DFT results

InGaZnO4 quenched into the amorphous state at 270 K ps⁻¹, Ga atom (bonded to 4 O; 3.55 Å from the defect) at an O vacancy (charge 0; the missing O was bonded to 2 In, 1 Ga and 1 Zn; nearest metals Zn at 1.8 Å, In at 1.9 Å, In at 2.7 Å, Ga at 3.3 Å and Ga at 3.5 Å) by LAK on r2SCAN geometries (remark: such values missed their lab check; a learned potential made the glass; includes a lasting rearrangement of the glass) -> ⁷¹Ga QCC (C_Q) -8.8 MHz